Calculations on the band of the C-H stretch of CH3 bonded to C (one mode per cell) at the reacting site after the step Pt(MeCp)Me3 → Pt(MeCp)Me2* + Me* on bare Mo(110) (1.1 nm² cell) with r2SCAN+rVV10 (remark: other bonds also changed, which the equation doesn't show; the product may have lower forms) yield an average length of the bonds undergoing the stretching vibration of 1.096 angstrom and an interatomic force constant along the bond axis, from the Cartesian Hessian of 29.2 eV/Å².